{"formula": "orthorhombic Ti5Sn (100) surface", "sg": "Cmmm, No. 65", "case": "6.0 Å film", "xc": "PET-OMat-S (machine-learned potential)", "surface energy σ [J/m^2]": 1.5}